| Formula | Space group | System | Theory | Remark | Result |
|---|---|---|---|---|---|
| PtPdTe3Se | - | 2D slab | r²SCAN | doubtful | work function 5.29 eV |
| HfVGaN | P-3m1, no. 164 | neutral Hf antisite on the Ga site, 32 atoms/cell | r²SCAN | - | density of states within about 0.4 eV of the Fermi level 0.509 states/eV per atom |